First-principles data

- TaPdZn2 (P4/mmm), (110) surface, 6.1 Å film: HSE06 (remark: doubtful: the k-mesh, or the interpolation on it, may be too coarse) work function 4.36 eV
- ε-FeSi-type NiSi (001), 8.9 Å thick film: r²SCAN+rVV10 work function 4.86 eV; vs measured: NiSi (Pnma): work function 4.82 eV
- Ni3InAl2 (P4/mmm), (101) surface, 11.1 Å film: LDA work function 4.35 eV
- ScPtSn, film with its surfaces parallel to the (10-10) planes, around 8 angstroms thick, outermost platinum swapped out for nickel: r2SCAN work function 4.65 eV
- Sr2AgAl (P21/m), (100) surface, 11.9 Å film: HSE06 work function 2.79 eV
- GaGe2Bi (110) (I-42d, tetragonal), 4.2 Å thick film: r2SCAN work function 4.37 eV
- PtNi2Cu3 (010) (Cm, monoclinic), 5.2 Å thick film: PBEsol work function 4.77 eV
- TiSnSe2Te2 (P2/m, monoclinic), nanosheet, thickness of 2 layers: rVV10 work function 5.42 eV